Computed values

Calculations on the Au(Si)–Mn(i) pair in silicon-I (charge 0, spin 2, about Cs symmetry, nucleus: Au with 4 Si at 2.33 to 2.47 Å and 1 Mn at 2.54 Å, part of the defect, 2.54 Å from the atom with the most spin) with HSE06 (remark: transition-metal guests' couplings missed their lab check; sensitive to the k-mesh; rough, as it's sensitive to the k-mesh; the orbital term is left out, and may be large) yield an isotropic HFCC of gold-197 of 6.87 MHz and a b(¹⁹⁷Au) (A_∥ = A_iso + 2b) of -3.38 MHz.